Computed values

Compound  Symmetry  Theory  Result
triclinic Na4MoN2SO  P1  r²SCAN  atomic volume 17.4 Å^3/atom
cubic LaCe3Pt16In4  P-43m  r2SCAN+rVV10  density of states within about 0.4 eV of the Fermi energy 1.070 states/eV per atom; mixing enthalpy with respect to F-43m CePt4In and F-43m LaPt4In 2.319 meV atom⁻¹